| Formula | Case | Functional | Remark | Result |
|---|---|---|---|---|
| a-HfO2 with a surface OH coverage of 6.7 per nm² | reaction O-[C3H9Si]* + Hf(NO3)4 → O-Hf(NO3)3* + [C3H9Si]NO3 at a full inhibitor layer of (dimethylamino)trimethylsilane (bound by SiMe3(NMe2) + H* → SiC3H9* + C2H7N; 2.5 per nm²), in-plane cell area 1.19 nm² | HSE06-D3(BJ)//r2SCAN+rVV10 | not checked against measurements; one patch of a glass that a learned potential made | saddle-point energy relative to the isolated reactants 1.52 eV; E_a from the adsorbed state 2.21 eV; ΔE_r for forming the adsorbed products from the non-interacting reactants 0.07 eV; reaction energy to the fully separated products, referenced to the separated reactants -0.68 eV |
| bare TiN(100) | reaction MoO2Cl2 → MoO2Cl* + Cl* at a full inhibitor layer of hexafluoroacetylacetone (enol) (bound by Hhfac → C5HO2F6* + ½ H2; 2.8 per nm²), less one molecule per cell,, 1.78 nm² cell | r2SCAN+rVV10 | - | transition-state Bader charge of the reacting Ti atom 1.79 e; transition-state Bader charge of the reacting Mo atom 1.75 e |
| clean tungsten (110) surface | reaction MoCl5 → MoCl4* + Cl* at a full inhibitor layer of 1-octanethiol (bound by OctSH → C8H17S* + ½ H2; 6.1 per nm²), A = 1.48 nm², P = 10 Pa | transition-state theory on r2SCAN+rVV10 | not checked against measurements; from a constrained structure, not a true saddle; the adsorbed precursor is ionized, so this holds only at about one per cell; the final products' energy is unknown; the top may be a constrained point on the way into the layer; with estimated vibrations | log10(net TOF / s⁻¹) at 250 °C, without competing reactions -38.9; log10(net TOF / s⁻¹) at 400 °C, without competing reactions -30.5; log10(net TOF / s⁻¹) at 550 °C, without competing reactions -25.2 |
| a-SiO2 with a surface OH coverage of 4.1 per nm² | Mo(CO)6 adsorbed on a full inhibitor layer of (dimethylamino)dimethyl(octyl)silane (bound by SiMe2(nOct)(NMe2) + H* → SiC10H23* + C2H7N; 2.8 per nm²), A = 1.45 nm², P = 10 Pa | transition-state theory on optB88-vdW//r2SCAN+rVV10 | not checked against measurements; one patch of a glass that a learned potential made; the slab has a lower form; with estimated vibrations | log10 of the equilibrium site occupancy (fraction of sites) by the intact molecule at 250 °C, neglecting reactions -3.9 |
| clean copper (110) surface | reaction MoCl5 → MoCl4* + Cl* at a full inhibitor layer of butanethiol (bound by BuSH → C4H9S* + ½ H2; 5.6 per nm²), less one molecule per cell,, A = 1.08 nm², P = 10 Pa | transition-state theory on optB88-vdW//r2SCAN+rVV10 | not checked against measurements; from a constrained structure, not a true saddle; the adsorbed precursor is ionized, so this holds only at about one per cell; the inhibitors move aside, over an unknown barrier; the top may be a constrained point on the way into the layer; with estimated vibrations | Arrhenius E_a of the reaction from the adsorbed state at 400 °C 0.30 eV; log10 k_fwd (k_fwd in s⁻¹, adsorbed reactant) at 400 °C 9.9 |
| clean ruthenium (0001) surface | TaCl5 adsorbed on a full inhibitor layer of (dimethylamino)trimethylsilane (bound by SiMe3(NMe2) → SiC5H14N* + ½ H2; 1.9 per nm²), in-plane cell area 1.57 nm² | r2SCAN+rVV10 | it binds more strongly between the inhibitors; the adsorbed precursor is ionized, so this holds only at about one per cell | nearest-neighbor distance from the molecule's Cl to inhibitor H 2.78 Å; vertical distance of the precursor's Ta above the undisturbed layer's highest heavy atom 2.1 Å; total Bader charge of the adsorbed molecule -0.46 e |